{"compound": "Hf4C3N", "space_group": "R-3m", "system": "+1% biaxial strain in the (0001) plane", "method": "revPBE", "density of states within about 0.2 eV of the Fermi energy [states/eV per atom]": 0.146}
{"compound": "SnGe3", "space_group": "P3m1", "system": "+1% biaxial strain in the (11-20) plane", "method": "SevenNet-l3i5 (machine-learned potential)", "volume per atom [Å³/atom]": 26.9}
{"compound": "CdSnGe2N4", "space_group": "Cm", "system": "on the lattice of SnZnGe2N4", "method": "PBE0@PBE", "calculated Eg^dir [eV]": 2.214}
{"compound": "GaAlPAs", "space_group": "R3m", "method": "GFN1-xTB (tight binding)", "volume per atom [Å³/atom]": 22.2}
{"compound": "Zr2O3Se", "space_group": "Pmm2", "method": "PBE", "remark": "doubtful", "reciprocal of the direction-averaged inverse hole effective mass [m_0]": 1.167}
{"compound": "MnP-type palladium monogermanide", "system": "+0.5% uniaxial strain along [100]", "method": "PBE", "calculated band-gap energy [eV]": 0.00}
{"compound": "Fe2CoPd3Ni2", "space_group": "Amm2", "method": "PBE", "density of states within about 0.2 eV of the Fermi energy [states/eV per atom]": 0.661, "spin polarization P close to the Fermi level [%]": -57.12, "largest atomic spin magnetic moment [μB]": 3.024}
{"compound": "VO (vanadium(II) oxide)", "space_group": "I4/mmm", "method": "LAK", "net spin moment [μB/atom]": 0.00}